Calculated properties

formula & space group & system & functional & density of states within about 0.4 eV of the Fermi energy [states/eV per atom] \\
\hline
Sr2MgIr4Sb3 & P-4m2 & - & DFT-PBEsol & 0.509 \\
B2 W$_{0.5}$Mo$_{0.5}$ & - & Nb substitutional on W, dopant: Nb, 6.25% & r2SCAN+rVV10 & 0.471 \\